Calculations on MoSiC2 in P3m1 (+2.4% biaxial strain in the (0001) plane) with PET-OMat-S (machine-learned potential) yield a lowest zone-centre optic mode frequency (negative when imaginary) of 136.5 cm^-1.

Calculations on wurtzite AlP in P63mc (at 8 GPa) with PBEsol yield a lowest zone-centre optic mode frequency (negative when imaginary) of 79.98 cm^-1, a relative permittivity εr (electronic contribution, averaged over directions) of 8.405, a long-wavelength index of refraction (isotropic average) of 2.899 and a birefringence (ne − no) of 0.069. Experimentally, AlP (cubic, F-43m) at ambient pressure has an electronic permittivity of 7.6. Experimentally, AlP (zincblende, F-43m) at ambient pressure has a refractive index of 3 (298 K).

Calculations on MoSi2-type CuZr₂ with PBE yield a lowest zone-centre optic mode frequency (negative when imaginary) of 136.2 cm^-1.

With SevenNet-l3i5 (machine-learned potential), we obtain for CoAl₂ intermetallic in Cmmm a lowest zone-centre optic mode frequency (negative when imaginary) of -96.05 cm^-1.

Calculations on calcium lead titanium oxide (CaPbTi₂O₆) in P4mm with PBE yield a lowest zone-centre optic mode frequency (negative when imaginary) of 47.78 cm^-1, a relative permittivity εr (electronic contribution, averaged over directions) of 5.505, a long-wavelength index of refraction (isotropic average) of 2.346 and a birefringence (ne − no) of -0.163.

Calculations on CoNiSi4 in P4/mmm (-4.5% biaxial strain in the (001) plane, other dimensions held) with SevenNet-0 (machine-learned potential) yield a lowest zone-centre optic mode frequency (negative when imaginary) of 88.33 cm^-1.

Calculations on yttrium scandium indium nitride (YSc₂InN₄) in P4mm ((001) in-plane biaxial strain of -2.25%) with PBE yield a lowest zone-centre optic mode frequency (negative when imaginary) of 104.9 cm^-1.

Calculations on Ta₂RuCo intermetallic in P4/mmm with PBEsol (remark: not the ground state) yield a lowest zone-centre optic mode frequency (negative when imaginary) of -37.14 cm^-1.